Compound; Space group; System; Functional; Remark; Isotropic ⁷³Ge hyperfine coupling a [MHz]; Axial ⁷³Ge hyperfine coupling b (A∥ = a + 2b) [MHz]
diamond-cubic germanium; #227; As–vacancy pair, at the measured lattice, charge -2, spin 1/2, about Cs symmetry, nucleus: Ge with 4 Ge at 2.46 to 2.51 Å, 4.45 Å from the atom with the most spin, mean of 2 alike; r2SCAN on HSE06 geometries; "probably depends on the cell's size; sensitive to the k-mesh; the isotropic part lacks core polarization"; -7.43; -0.89